{"formula": "PbSnCd2PAs3", "sg": "P1", "case": "+3% biaxial strain in the (001) plane, other dimensions held", "xc": "r2SCAN", "strain energy per atom [meV/atom]": 16.91, "average in-plane normal stress (+ tensile, − compressive) [GPa]": 3.094}
{"formula": "Ni2Fe3", "sg": "P4/mmm", "case": "+0.8% uniaxial strain along [100]", "xc": "EAM (force field)", "strain energy per atom [meV/atom]": 0.245, "stress along the uniaxial loading direction (positive for tension) [GPa]": 0.950}
{"formula": "Al4GaN2P3", "sg": "R3m", "case": "+1.6% biaxial strain in the (10-10) plane, other dimensions held", "xc": "BEEF-vdW", "strain energy per atom [meV/atom]": 6.192, "average in-plane normal stress (+ tensile, − compressive) [GPa]": 3.621}
{"formula": "Hg2Cd3Se4Te", "sg": "Imm2", "case": "+1% biaxial strain in the (100) plane", "xc": "MACE-MPA-0 (machine-learned potential)", "strain energy per atom [meV/atom]": 1.237, "average in-plane normal stress (+ tensile, − compressive) [GPa]": 0.623}
{"formula": "Ta2Au3", "sg": "I4/mmm", "case": "+2% uniaxial strain along [100], other dimensions held", "xc": "r2SCAN", "remark": "doubtful", "strain energy per atom [meV/atom]": 6.550}
{"formula": "Ne", "sg": "Im-3m", "case": "+2% biaxial strain in the (001) plane", "xc": "LDA", "strain energy per atom [meV/atom]": 0.031, "average in-plane normal stress (+ tensile, − compressive) [GPa]": -0.081}
{"formula": "MoSr3O6", "sg": "P21/c", "case": "+1% biaxial strain in the (100) plane", "xc": "PBEsol", "strain energy per atom [meV/atom]": 1.264, "average in-plane normal stress (+ tensile, − compressive) [GPa]": 1.565}
{"formula": "ordered Ga0.5In1.5NSb", "sg": "Pm", "case": "+2.4% uniaxial strain along [001]", "xc": "r2SCAN", "remark": "doubtful", "strain energy per atom [meV/atom]": 1.668}
{"formula": "ordered PbGe0.75Sn0.25", "sg": "Cmm2", "case": "+3% biaxial strain in the (100) plane", "xc": "PBEsol", "remark": "doubtful", "strain energy per atom [meV/atom]": 7.628}
{"formula": "C2H2N4O12", "sg": "P21/c", "case": "+2.4% biaxial strain in the (010) plane", "xc": "rVV10", "strain energy per atom [meV/atom]": 0.834, "average in-plane normal stress (+ tensile, − compressive) [GPa]": 0.496}
{"formula": "TiSnPtS6", "sg": "R3", "case": "+2% biaxial strain in the (0001) plane", "xc": "PET-OMAD-S+D3(BJ) (machine-learned potential)", "remark": "doubtful: it relaxed to a cell whose proportions differ from the given one's by over 8%", "strain energy per atom [meV/atom]": 5.811, "average in-plane normal stress (+ tensile, − compressive) [GPa]": 2.494}
{"formula": "Sn3SiS4Se4", "sg": "P2/m", "case": "+1.5% biaxial strain in the (100) plane", "xc": "PET-OMAD-S+D3(BJ) (machine-learned potential)", "remark": "doubtful: it relaxed to a cell whose proportions differ from the given one's by over 8%", "strain energy per atom [meV/atom]": 3.971, "average in-plane normal stress (+ tensile, − compressive) [GPa]": 1.948}
{"formula": "ZrTi7N4", "sg": "Amm2", "case": "+1.6% uniaxial strain along [100]", "xc": "GFN1-xTB (tight binding)", "strain energy per atom [meV/atom]": 2.310, "stress along the uniaxial loading direction (positive for tension) [GPa]": 3.165}
{"formula": "α-GeSe", "sg": "Pnma", "case": "+3% biaxial strain in the (001) plane, other dimensions held", "xc": "r2SCAN+rVV10", "strain energy per atom [meV/atom]": 9.435, "average in-plane normal stress (+ tensile, − compressive) [GPa]": 2.039}
{"formula": "HfSn4S8Se2", "sg": "C2/m", "case": "-3% biaxial strain in the (001) plane", "xc": "r2SCAN+D3(BJ)", "strain energy per atom [meV/atom]": 12.88, "average in-plane normal stress (+ tensile, − compressive) [GPa]": -3.001}
{"formula": "antiperovskite SnBa3O", "sg": "Pm-3m", "case": "+1.2% biaxial strain in the (110) plane", "xc": "PBEsol", "strain energy per atom [meV/atom]": 2.257, "average in-plane normal stress (+ tensile, − compressive) [GPa]": 0.986}